Simulation summary

DFT-PBEsol predicts that RbAsCl3F (space group P1) (-4.5% biaxial strain in the (001) plane, other dimensions held) (remark: doubtful) has a minimum first-shell coordination distance d_min of F of 1.768 angstrom and a longest F–neighbour distance in the first coordination sphere of 1.768 angstrom.